DFT results

| Formula | Symmetry | System | Functional | Remark | Highest-frequency Γ mode without LO–TO splitting [1/cm] |
|---|---|---|---|---|---|
| Mg2SSe | R-3m | at 2.5 GPa | r2SCAN | without LO-TO splitting | 362 |
| MgYAuGa | F4̄3m | - | PBEsol | without LO-TO splitting | 214 |
| TaPt₅ | Cmmm | at 2 GPa | EAM (force field) | without LO-TO splitting | 163 |
| ordered CuIn₀.₅Ga₀.₅Te₂ | I4̄2m | +0.5% biaxial strain in the (001) plane | PBEsol | without LO-TO splitting | 211 |
| ScCo₂Ag | P4/mmm | - | PBEsol | without LO-TO splitting | 273 |
| MnPb | P2₁3 | - | PET-OMat-S (machine-learned potential) | without LO-TO splitting | 150 |
| NiCu2 | I4/mmm | -2.4% uniaxial strain along [110], other dimensions held | PET-OMAD-S (machine-learned potential) | without LO-TO splitting | 267 |
| AsPTe3 | Cm | - | PET-OMat-S+D3(BJ) (machine-learned potential) | without LO-TO splitting | 268 |